DFT results

crystal	case	theory	remark	result
baddeleyite-type HfO<sub>2</sub>	Ta–Sn complex (Ta<sub>Hf</sub>–Sn<sub>Hf</sub>), N↑ − N↓ equivalent to 1 μB at q = 0 and 0 μB at q = -1	HSE06	one charge is never the lowest (negative U); the host also self-traps holes; such values missed their lab check	luminescence band width at 0 K for capture of a hole by the defect with charge -1 0.58 eV
amorphous In-Ga oxide (In:Ga = 2:1)	O atom (bonded to 2 In and 1 Ga; 3.19 Å from the defect) at interstitial H (charge -1; as a hydroxyl; nearest metals Ga at 2.4 Å, In at 2.5 Å, In at 2.6 Å, In at 2.6 Å and In at 2.9 Å)	r2SCAN	such values missed their lab check; a learned potential made the glass; it may ionize in a larger cell; metals trap two of the electrons, and in HSE06 such forms are almost never as stable as charge +1	¹⁷O C_Q 4.82 MHz; quadrupolar asymmetry 0.38
free-standing (011) slab of polar orthorhombic (Pca21) ZrO<sub>2</sub> with 8 cation layers	polar c direction, ε<sub>∥</sub> = -1.5% (biaxial), both faces bare	r2SCAN on r2SCAN+rVV10 geometries	not checked against measurements	bulk energy difference ΔE (equally strained parent crystal minus unstrained monoclinic P21/c) 72.9 meV per cation
amorphous In-Ga-Zn-O (In:Ga:Zn = 2:1:2)	In atom (with a share of the trapped electrons; neighbours O at 2.08, 2.13, 2.13 and 2.32 Å; H at 2.36 Å; nearest metal Ga at 2.78 Å; 2.23 Å from the defect) at an O vacancy with one H 2.2 Å away (charge -1; as H on metal; the missing O was bonded to 3 In and 1 Ga; the metals nearest to the vacant site are Ga at 1.6 Å, In at 2.2 Å, In at 2.5 Å, In at 2.5 Å and Ga at 3.4 Å)	HSE06 ΔSCF on r2SCAN geometries	not checked against measurements; a learned potential made the glass; it may ionize in a larger cell; metals trap two of the electrons, and in HSE06 such forms are almost never as stable as charge +1; without the cell's charged background, about 0.2 eV higher per unit of positive charge	In 3d chemical shift in binding energy, referenced to the average of all In sites in the defect-free film -0.19 eV
alpha-quartz SiO<sub>2</sub>	F–Hf complex (F<sub>i</sub>–Hf<sub>Si</sub>), spin magnetic moments of 1 and 0 μB in charge states 0 and -1, respectively, metastable in charge state -1	HSE06	such values missed their lab check	luminescence band width at 0 K for capture of an electron by the defect with charge 0 0.75 eV
gaseous V(OH)(OEt)3	name: triethoxo(hydroxo)vanadium	ωB97X-D3(BJ)	-	lowest Hirshfeld spin population on one ethoxo ligand 0.00; highest Hirshfeld spin population on one ethoxo ligand 0.03
amorphous GaZnO_x (Ga/Zn = 1/2)	O atom (bonded to 1 Ga and 3 Zn at 1.88 to 2.10 Å), undefected host, quenched structure no. 7	r2SCAN with semicore states	such values missed their lab check; a learned potential made the glass	¹⁷O C_Q -2.33 MHz
adsorbed Ni(CH<sub>2</sub>CHCH<sub>2</sub>)<sub>2</sub> on NiSi(111) (mixed Ni/Si termination, CH<sub>3</sub> precoverage 5.2 nm⁻²)	supercell area of 1.16 nm²	rev-vdW-DF2	this method missed its lab check on clean surfaces; it binds differently on the clean surface	adsorption energy penalty vs. the clean surface (positive = weaker binding) 2.73 eV